1. Ca2Pd4As3P (P-4m2): DFT-r2SCAN mean Bader basin volume (Ca) 13.9 Å³, mean Bader basin volume (Pd) 19.6 Å³, mean Bader basin volume (As) 20.6 Å³, mean Bader basin volume (P) 18.9 Å³
2. Na2HgF6 (Pnnm): DFT-r2SCAN mean Bader basin volume (Na) 8.4 Å³, mean Bader basin volume (Hg) 14.3 Å³, mean Bader basin volume (F) 17.6 Å³
3. Zr3Ru2Pt (P4/mmm): DFT-r2SCAN mean Bader basin volume (Zr) 13.2 Å³, mean Bader basin volume (Ru) 21.7 Å³, mean Bader basin volume (Pt) 23.5 Å³
4. NaCu3Ru4O12 (Im-3): r²SCAN+U mean Bader basin volume (Na) 7.7 Å³, mean Bader basin volume (Cu) 9.2 Å³, mean Bader basin volume (Ru) 10.3 Å³, mean Bader basin volume (O) 10.5 Å³
5. Tl2UI4Br2 (C2/m): r²SCAN+U mean Bader basin volume (Tl) 36.9 Å³, mean Bader basin volume (U) 21.2 Å³, mean Bader basin volume (I) 49.9 Å³, mean Bader basin volume (Br) 42.1 Å³
6. ZnPtTeO6 (P-31c): DFT-r2SCAN mean Bader basin volume (Zn) 9.3 Å³, mean Bader basin volume (Pt) 12.3 Å³, mean Bader basin volume (Te) 8.7 Å³, mean Bader basin volume (O) 11.9 Å³
7. Sr3MgZn2 (P4/mmm): DFT-r2SCAN mean Bader basin volume (Sr) 23.2 Å³, mean Bader basin volume (Mg) 44.1 Å³, mean Bader basin volume (Zn) 38.1 Å³
8. Ba8Pt3S (R-3m): r²SCAN+rVV10 mean Bader basin volume (Ba) 45.7 Å³, mean Bader basin volume (Pt) 44.3 Å³, mean Bader basin volume (S) 36.3 Å³